At the DFT-PBEsol level, Pd5Ge2 (space group R-3m) shows a formation energy of -0.43 eV atom⁻¹. At the DFT-PBEsol level, ScBiRu2O6 (space group P4/mmm) shows a formation energy of -1.20 eV atom⁻¹. According to DFT-PBEsol, VRu5Co4 (space group P4/mmm) (in the unit cell of VFe5Co4) has a magnetic moment of 0.60 Bohr magnetons per atom. At the PET-MAD-S 1.6 (machine-learned potential) level, ScInAl2N4 (space group P2/m) (remark: without LO-TO splitting) shows a maximum zone-center phonon frequency (no LO-TO splitting) of 709 cm-1. At the DFT-PBEsol level, bcc bismuth (remark: doubtful) shows a ⟨v_F⟩ of 13.74 10⁵ m/s and a relative energy E_rel (reference: C2/m structure) of 70.76 meV atom⁻¹. At the MACE-MPA-0 (machine-learned potential) level, hexagonal erbium disilicide (-1% [0001] uniaxial strain) shows an average volume per atom of 18.7 Å^3/atom. At the DFT-PBEsol level, FeCoPdNi (space group Pmmm) shows a ρ of 9.868 g/cm^3, a ⟨d_NN⟩ of 2.526 Å, a unit-cell edge length a of 3.562 Å, a unit-cell parameter b of 3.582 Å, a lattice parameter c of 3.692 Å and a Pd-site bond length averaged over the 12 nearest neighbours of 2.554 Å. At the DFT-PBEsol level, Ga3AlN3As (space group P3m1) shows an average volume per atom of 13.4 Å^3/atom.